With HSE, we obtain for the (11-20) surface of NiCu3Al3 in R3m (5.4 Å film) a vacuum work function of 4.0 eV.
With HSE, we obtain for the (100) surface of MnGaB in Cmmm (8.4 Å film) a vacuum work function of 4.3 eV.
With r²SCAN, we obtain for the (10-11) surface of rhombohedral CoPt₄ in R-3m (7.1 Å film) a vacuum work function of 5.5 eV.
Calculations on the (0001) surface of UPt3 in P63/mmc (5.0 Å film) with GGA-PBEsol yield a vacuum work function of 4.6 eV.
Calculations on the (100) surface of Hf2WGa2 in P4/mbm (10.3 Å film) with LDA yield a vacuum work function of 4.0 eV.
With HSE, we obtain for the (110) surface of tetragonal Ag₂Al in P4/nmm (8.1 Å film) a vacuum work function of 4.3 eV.
Calculations on the (001) surface of cubic lutetium dodecaboride in Fm-3m (7.4 Å film) with r2SCAN+rVV10 yield a vacuum work function of 5.4 eV. Experiment gives LuB12 (phase not stated) a work function of 4.3 eV (compact sample, effective value at 1900 K, thermionic emission).
With HSE03, we obtain for the (11-20) surface of ZrPdAg in P63/mmc (7.1 Å film) a vacuum work function of 3.8 eV.
Calculations on the (110) surface of tetragonal Hf₂ZrC₃ in I4/mmm (4.6 Å film) with HSE (remark: doubtful) yield a vacuum work function of 3.2 eV.
Calculations on the (110) surface of tetragonal Fe₂Co in I4/mmm (9.9 Å film) with GGA-PBEsol yield a vacuum work function of 4.9 eV.
Calculations on the (110) surface of tetragonal W₃RuIr₂ in P4/mmm (7.8 Å film) with HSE yield a vacuum work function of 4.8 eV.
Calculations on a (11-20)-oriented slab of Mg₂Pd₃Sb (about 9 Å thick (on the ordered crystal's own axes), with Li for the outermost Mg) with r²SCAN yield a vacuum work function of 4.2 eV.
Calculations on a (10-11) film of MgPd6Ga8 (about 12 Å thick (on the ordered crystal's own axes), with Al for the outermost Ga) with HSE yield a vacuum work function of 4.4 eV.
With HISS+SOC, we obtain for a (100) film of Y2IrSi2 (about 13 Å thick (on the ordered crystal's own axes)) a vacuum work function of 3.5 eV.
With GGA-PBEsol, we obtain for a (001)-oriented slab of Ta₂W (about 10 Å thick) a vacuum work function of 4.1 eV.
Calculations on the (001) surface of tetragonal MgScZr in P4/nmm (13.4 Å film) with HISS yield a vacuum work function of 3.1 eV.
With HSE, we obtain for the (010) surface of TaW2Mo in Imm2 (4.5 Å film) a vacuum work function of 4.6 eV.
With optPBE-vdW, we obtain for the (110) surface of YSc2Ni3 in P4/mmm (9.0 Å film) a vacuum work function of 3.5 eV.
Calculations on the (001) surface of monoclinic Zr₂Ti₂C₃ in C2/m (10.5 Å film) with GGA-PBEsol yield a vacuum work function of 3.3 eV.
With HSE12s, we obtain for the (101) surface of Sc2RuZn2 in I4/mmm (9.4 Å film) a vacuum work function of 3.3 eV.
Calculations on the (11-20) surface of rhombohedral GeSi₈C in R3m (7.4 Å film) with GGA-PBEsol yield a vacuum work function of 5.0 eV.
With r2SCAN+D3(BJ), we obtain for the (11-20) surface of rhombohedral TiV₂C₂ in R-3m (5.9 Å film) a vacuum work function of 3.6 eV.
Calculations on the (110) surface of cubic ScHfRhCo in F-43m (4.5 Å film) with r²SCAN yield a vacuum work function of 3.8 eV.
Calculations on the (100) surface of tetragonal TiNbSb in I4mm (8.8 Å film) with vdW-DF3-opt2 yield a vacuum work function of 4.0 eV.
With HSE, we obtain for the (110) surface of monoclinic In₈Sn₃ in C2/m (4.3 Å film) a vacuum work function of 4.1 eV.
With LDA, we obtain for the (100) surface of tetragonal YScSb in P4/nmm (6.4 Å film) a vacuum work function of 3.6 eV.
With HSE, we obtain for the (001) surface of monoclinic Mg₂GaAl₂ in P2/m (13.8 Å film) a vacuum work function of 4.2 eV.
Calculations on an ultrathin sheet of La₂SeSTe₄ with GGA-PBEsol yield a vacuum work function of 4.8 eV.
With LDA, we obtain for the (100) surface of tetragonal Pd₄Au₅ in I4/mmm (12.8 Å film) (remark: doubtful) a vacuum work function of 5.2 eV.
Calculations on the (10-10) surface of trigonal Fe₂Co₃Ge in P-3m1 (3.4 Å film) with GGA-PBEsol yield a vacuum work function of 4.5 eV.
Calculations on the (110) surface of tetragonal NbAu₂Ag in P4/mmm (4.1 Å film) with LDA yield a vacuum work function of 4.7 eV.
Calculations on a sheet of Ti2SiAsTe2 in P-4m2 (3 layers) with HSE06+D3(BJ) (remark: doubtful) yield a vacuum work function of 4.8 eV.